First-principles data

monoclinic B2FeNi(010) slab (P2_1/m, No. 11), 4.5 Å film by DFT (PBEsol) (remark: doubtful) -> workfunction 5.31 eV
FeB-type BMn(001) slab, 4.1 Å film by rev-vdW-DF2 (remark: doubtful) -> workfunction 5.10 eV
C49 Si2Zr(001) slab, 3.7 Å film by DFT (r2SCAN) -> workfunction 4.21 eV; vs measured: Si2Zr (Cmcm): work function = 3.95 eV
rock-salt CHf(110) slab (Fm-3m, No. 225), 9.7 Å film by DFT (LDA) -> workfunction 3.84 eV; vs measured: CHf (Fm-3m): work function = 3.47 eV (298 K)
α-Ti(10-10) slab, 10.1 Å film by DFT (PBEsol) -> workfunction 3.95 eV; vs measured: Ti (P63/mmc): work function = 4.14 eV (mean of literature values, contact potential)
L10 CoPt(110) slab (P4/mmm, No. 123), 9.4 Å film by DFT (PBEsol) -> workfunction 5.18 eV
monoclinic CoIrSi2(001) slab (P2_1, No. 4), 13.9 Å film by DFT (PBE) -> workfunction 4.61 eV
ordered W0.5Mo0.5Te2, substitutional phosphorus impurity at the tellurium site (P_Te) (site 2 of 4) in a sheet, 12.5% P by DFT (PBE) (remark: doubtful) -> workfunction 4.63 eV
cubic FeSbV(110) slab, 8.1 Å film by DFT (PBEsol) (remark: doubtful) -> workfunction 4.35 eV
monoclinic MoReS2Te2 (Cm, No. 8), two-dimensional (2D) nanosheet, 1 layer by vdW-DF-cx (remark: doubtful) -> workfunction 3.78 eV
orthorhombic N3NbTi2(001) slab (Immm, No. 71), 4.5 Å film by DFT (PBEsol) -> workfunction 3.45 eV
hexagonal C2MoSi(10-10) slab (P6_3mc, No. 186), 5.4 Å film by DFT (PBEsol) -> workfunction 4.61 eV
orthorhombic IrO4Ti(010) slab (Cmmm, No. 65), 9.7 Å film by DFT (PBE) -> workfunction 5.68 eV
FeB-type LaSi(010) slab (Pnma, No. 62), 8.0 Å film by DFT (r2SCAN) -> workfunction 2.81 eV
tetragonal BiIn(100) slab (P4/nmm, No. 129), 7.3 Å film by DFT (PBEsol) -> workfunction 4.04 eV
hexagonal NTa(10-10) slab (P6_3/mmc, No. 194), 12.5 Å film by DFT (PBE) -> workfunction 4.38 eV; vs measured: NTa (phase not stated): work function = 4.3 eV (film, approximate, gate metal)
hexagonal NZr(10-10) slab (P6_3/mmc, No. 194), 11.0 Å film by DFT (PBE) -> workfunction 3.30 eV; vs measured: NZr (Fm-3m): work function = 3.9 eV
tetragonal Al2NiRu(110) slab (P4/mmm, No. 123), 10.5 Å film by DFT (LDA) -> workfunction 5.08 eV
As2Se3, substitutional iodine impurity at the selenium site (I_Se) (site 1 of 3) in a sheet, 16.7% I by DFT (PBEsol) (remark: doubtful) -> workfunction 4.43 eV
PtSi, film with its surfaces parallel to the (010) planes, about 7 Å thick, with Pd for the outermost Pt by DFT (LDA) -> workfunction 4.90 eV
vacancy-ordered double perovskite Cl6Rb2W(111) slab (Fm-3m, No. 225), 22.7 Å film by r²SCAN+rVV10 -> workfunction 4.09 eV
rock-salt TiN (Fm-3m), (110) surface, 8.9 Å film by DFT (PBEsol) -> workfunction 3.13 eV; vs measured: TiN (Fm-3m): work function = 4.7 eV
AgAl, film with its surfaces parallel to the (11-20) planes, about 9 Å thick, with Ga for the outermost Al by PBE+D3(BJ) -> workfunction 4.05 eV
MnSe, (001) film, about 8 Å thick, with Ni for the outermost Mn by DFT (PBEsol) -> workfunction 4.74 eV